{"compound": "hexagonal NbWS4", "space_group": "P-6m2, hexagonal", "method": "PBE", "DOS within ~0.4 eV of EF [states/eV per atom]": 0.358}
{"compound": "tetragonal IrCu7", "space_group": "P4/mmm, tetragonal", "system": "neutral vacant Ir site, 32 atoms/cell", "method": "PBEsol", "DOS within ~0.4 eV of EF [states/eV per atom]": 0.469}
{"compound": "trigonal Ge3Si2C", "space_group": "P3m1, trigonal", "method": "PBEsol", "DOS within ~0.4 eV of EF [states/eV per atom]": 0.153}
{"compound": "rhombohedral GaAlP2", "space_group": "R3m, rhombohedral", "system": "(11-20) facet, slab thickness = 11.7 Å", "method": "PBE", "average nearest-neighbor distance [angstrom]": 2.360, "film thickness (nucleus to nucleus) [angstrom]": 10.13, "shortest interatomic distance [angstrom]": 2.338}
{"compound": "rhombohedral Cu3TaTeSe3", "space_group": "R3m, rhombohedral", "method": "r2SCAN", "remark": "doubtful: it includes the strain energy of another functional's geometry", "formation energy [eV atom⁻¹]": -0.53}
{"compound": "B2 ScAl", "space_group": "Pm-3m", "system": "In substituting for Al, 1 in 16", "method": "r2SCAN+SOC", "DOS within ~0.4 eV of EF [states/eV per atom]": 0.468}
{"compound": "orthorhombic HfZr2TiN4", "space_group": "Pmm2, orthorhombic", "system": "neutral vacant Zr site (site 2 of 2), 32 atoms/cell", "method": "SCAN", "DOS within ~0.4 eV of EF [states/eV per atom]": 0.340}
{"compound": "rhombohedral InFe3O6", "space_group": "R3, rhombohedral", "system": "Co at the Fe position (site 3 of 3), 1 out of 12", "method": "WC", "net spin magnetic moment per cell [μB]": 15, "largest single-site spin moment (m_max) [μB]": 3.773}
{"compound": "monoclinic InGa2Se2S", "space_group": "Cm, monoclinic", "method": "LDA", "remark": "doubtful: it includes the strain energy of another functional's geometry", "formation energy [eV atom⁻¹]": -0.56}
{"compound": "hexagonal ScTlS2", "space_group": "P63/mmc, hexagonal", "system": "(11-20) facet, slab thickness = 3.7 Å", "method": "r2SCAN", "average nearest-neighbor distance [angstrom]": 2.617, "film thickness (nucleus to nucleus) [angstrom]": 2.272, "shortest interatomic distance [angstrom]": 2.449}
{"compound": "β-Ga2O3", "space_group": "C2/m", "system": "(100) surface, 5.9 Å film", "method": "HSE06@PBE", "calculated band gap [eV]": 4.16, "experimental value": "bulk Ga2O3 (β, C2/m): optical gap 4.7 eV (single crystal, (100) face, UV transmission)"}
{"compound": "orthorhombic Pt10GaAlP2", "space_group": "Pmmm, orthorhombic", "system": "neutral Al on the Pt site (site 4 of 4), 28 atoms/cell", "method": "PBEsol", "DOS within ~0.4 eV of EF [states/eV per atom]": 0.327}
{"compound": "wurtzite SnC", "space_group": "P63mc", "system": "(11-20) surface, 7.1 Å film, hydrogen-capped", "method": "PBE", "calculated band gap [eV]": 2.59}
{"compound": "TiGeSi", "space_group": "F222", "system": "(110) surface, 6.3 Å film", "method": "PBEsol", "E_vac − EF [eV]": 4.67}
{"compound": "wurtzite GaN", "space_group": "P63mc", "system": "(10-10) surface, 5.5 Å film", "method": "PBEsol", "VBM depth below vacuum [eV]": 5.81, "experimental value": "GaN (P63mc): ionisation energy 7.5 eV (p-type; sum of electron affinity and band gap)"}
{"compound": "BaPbTiSnO6", "space_group": "Imm2", "method": "PBE", "remark": "doubtful", "Voigt–Reuss–Hill shear modulus [GPa]": 26.30, "E_Hill [GPa]": 68.28, "Poisson's ratio (Voigt–Reuss–Hill average)": 0.298, "vL (polycrystal) [km s⁻¹]": 3.704, "polycrystalline shear wave velocity [km s⁻¹]": 1.987, "Debye temperature (elastic) [K]": 267.1}
{"compound": "germanium-I", "method": "WC", "remark": "doubtful: the k-mesh, or the interpolation on it, may be too coarse", "Voigt–Reuss–Hill shear modulus [GPa]": 40.13, "E_Hill [GPa]": 100.8, "elastic constant C11 [GPa]": 106.6, "elastic constant C12 [GPa]": 49.98, "elastic constant C44 [GPa]": 50.67, "Poisson's ratio (Voigt–Reuss–Hill average)": 0.256, "experimental value": "shear modulus 56.46 GPa, Young's modulus 136 GPa (diamond, isotropic polycrystal average), C11 129 GPa (single crystal, 300 K), C12 47.9 GPa (diamond, single crystal), C44 67.7 GPa (diamond, single crystal, 300 K), Poisson's ratio 0.27 (diamond, 300 K)"}
{"compound": "orthorhombic PdAuSn8", "space_group": "C222, orthorhombic", "system": "(010) facet, slab thickness = 17.4 Å", "method": "PBE", "remark": "doubtful", "DOS within ~0.2 eV of EF [states/eV per atom]": 0.440}
{"compound": "hexagonal WMoSe2Te2", "space_group": "P-6m2, hexagonal", "system": "neutral vacant W site, 24 atoms/cell", "method": "rev-vdW-DF2", "remark": "doubtful: the moment doesn't fit the electron count, so bands are partly filled on this k-mesh", "net spin magnetic moment per cell [μB]": 1.009, "largest single-site spin moment (m_max) [μB]": 0.182}
{"compound": "monoclinic LuTaO4 (lutetium orthotantalate)", "space_group": "P2/c, monoclinic", "method": "PBEsol", "remark": "doubtful: it includes the strain energy of another functional's geometry", "formation energy [eV atom⁻¹]": -3.35}
{"compound": "rhombohedral BiAlO3", "space_group": "R3c, rhombohedral", "method": "PBE", "formation energy [eV atom⁻¹]": -2.08}
{"compound": "rhombohedral GaAlAsSb", "space_group": "R3m, rhombohedral", "system": "neutral vacant Al site, 28 atoms/cell", "method": "PBE", "remark": "doubtful", "net spin magnetic moment per cell [μB]": 0.186, "largest single-site spin moment (m_max) [μB]": 0.015}
{"compound": "trigonal HfSnS2Se2", "space_group": "P3m1, trigonal", "system": "F at the S position (next to 3 Hf), 1 out of 8", "method": "r2SCAN+D3(BJ)", "cell length a [angstrom]": 3.691, "unit-cell parameter c [angstrom]": 12.19, "avg. dopant–NN distance (3 neighbors) [angstrom]": 2.338, "change in average atomic volume [%]": -1.829}
{"compound": "monoclinic Cs4HfZrI8Br4", "space_group": "C2/m, monoclinic", "method": "PBEsol", "volumetric mass density [g cm⁻³]": 4.882, "average nearest-neighbor distance [angstrom]": 3.014, "cell length a [angstrom]": 13.70, "cell parameter along the b axis [angstrom]": 8.121, "unit-cell parameter c [angstrom]": 13.69, "β angle of the conventional unit cell [deg]": 107.4}